DFT results

We ran HSE06+D3 on HfSn2S2Se4 [Cm] (+1.6% uniaxial strain along [010]) and found that its calculated smallest valence-to-conduction band gap at the same k-point is 1.685 eV, its E_strain is 2.472 meV/atom and its axial stress under uniaxial loading (tensile positive) is 1.698 GPa.

We ran rVV10 on C23H25NO4 [P-1, no. 2] (remark: doubtful: the cell isn't fully relaxed) and found that its calculated smallest valence-to-conduction band gap at the same k-point is 1.819 eV.

We ran HSE06 on Al2WO6 [P-31m] and found that its calculated smallest valence-to-conduction band gap at the same k-point is 4.316 eV.

When AuRhSe2 (gold rhodium selenide) [P6_3/mmc, no. 194] (+4.5% shear strain between [0001] and [11-20]) is calculated with r2SCAN+rVV10, the calculated smallest valence-to-conduction band gap at the same k-point is 0.911 eV.

When Cd3HgS4 (cadmium mercury sulfide) [R3m, no. 160] is calculated with HSE06, the calculated smallest valence-to-conduction band gap at the same k-point is 1.473 eV and the median of the energy distribution of optical transitions is 6.490 eV.

When LaTlInYSe4 [P2/m, no. 10] is calculated with SCAN, the calculated smallest valence-to-conduction band gap at the same k-point is 1.506 eV.

We ran TPSSh on NaInBiH (sodium indium bismuth hydride) [P6_3mc, no. 186] and found that its calculated smallest valence-to-conduction band gap at the same k-point is 0.481 eV.

We ran HSE06 on InAl4As4Sb [R3m, no. 160] (-0.5% biaxial strain in the (0001) plane) and found that its calculated smallest valence-to-conduction band gap at the same k-point is 1.330 eV, its directional harmonic mean hole mass ⟨1/m_h*⟩⁻¹ is 0.266 m_0, its E_strain is 0.606 meV/atom and its mean in-plane stress σ_∥ (positive = tensile) is -0.751 GPa.

When K2ZrTiO6 [Cm] is calculated with LDA, the calculated smallest valence-to-conduction band gap at the same k-point is 2.399 eV.

We ran revPBE0 on Ag2ZnSiSTe3 [Cm, no. 8] and found that its calculated smallest valence-to-conduction band gap at the same k-point is 1.761 eV.

When Cd8SeTe7 [Pmm2] (on the lattice of Hg8SeTe7) is calculated with PBEsol, the calculated smallest valence-to-conduction band gap at the same k-point is 0.493 eV.

We ran evGW0@r2SCAN on Hf4Se2TeS5 [Cm] and found that its calculated smallest valence-to-conduction band gap at the same k-point is 1.334 eV.

When Ba3RhC3N3 [P6_3/m, no. 176] (+1.6% uniaxial strain along [11-20], other dimensions held) is calculated with PBEsol, the calculated smallest valence-to-conduction band gap at the same k-point is 1.112 eV.

We ran HSE06 on perovskite calcium titanium trioxide [Pnma, no. 62] and found that its calculated smallest valence-to-conduction band gap at the same k-point is 3.952 eV, its Voigt–Reuss–Hill shear modulus is 116.2 GPa, its VRH Young's modulus is 290.6 GPa, its isotropic Poisson ratio (VRH) is 0.251, its polycrystalline longitudinal elastic wave velocity v_l is 9.252 km/s and its polycrystalline shear wave velocity is 5.338 km/s. In experiments on CaTiO3 (Pnma), the smallest direct gap is 3.5 eV (orthorhombic perovskite, Gamma-Gamma, approximate), the shear modulus is 104 GPa (perovskite), the Poisson's ratio is 0.25 (perovskite), the longitudinal speed of sound is 8.84 km/s (orthorhombic, polycrystal) and the transverse speed of sound is 5.07 km/s (perovskite, isotropic aggregate).

We ran LDA on Cs2KYBr6 (cesium potassium yttrium bromide) [Fm-3m, no. 225] and found that its calculated smallest valence-to-conduction band gap at the same k-point is 3.919 eV.

When CsRbO2 (cesium rubidium oxide) [C2/c, no. 15] is calculated with sX-LDA, the calculated smallest valence-to-conduction band gap at the same k-point is 3.113 eV.